Q: What does DFT-r2SCAN give for Ge substituting for Al (site 6 of 10) in AgAl5 (P3m1) (1 in 40)?
A: The lattice constant a is 2.853 Å, the lattice constant c is 27.62 Å and the change in volume per atom is 0.218 %.

Task: estimate the DFT-PBEsol result for GeBi3O7 (C2221).
Answer: energy of formation -1.34 eV per atom

Q: What does sX-LDA give for PdPt3Te5Se3 (R3)?
A: The calculated band gap is 0.00 eV.

Q: What does DFT-r2SCAN give for the (110) face of CoNi5Cu4 (P4/mmm) (t_film = 5.2 Å)?
A: The mean distance to the nearest neighbour is 2.443 Å, the distance between the film's outermost nuclei is 3.514 Å and the shortest distance between two atoms is 2.405 Å.

Q: What does r²SCAN+D3(BJ)-ATM give for a neutral Sn vacancy defect (v_Sn) (site 2 of 2) in Ca9Sn3O2 (P-3m1) (28-atom simulation cell, with respect to the elemental phases) (remark: doubtful: it includes the strain energy of another functional's geometry)?
A: The defect formation energy is 4.32 eV.

Q: What does optPBE-vdW give for the (100) face of alpha-LiNbWO6 (t_film = 9.4 Å)?
A: The electron affinity is 4.87 eV.

Q: What does MACE-MPA-0 (machine-learned potential) give for neutral Ag on the Au site (Ag_Au) in AuAgS4 (P2/c) (24-atom simulation cell, with respect to the elemental phases) (remark: doubtful: it relaxed to a cell whose proportions differ from the given one's by over 8%)?
A: The defect formation energy is 0.26 eV.

Q: What does TASK give for the (11-20) surface of BaMgAsH (P3m1) (4.5 Å film)?
A: The electron affinity is 0.70 eV.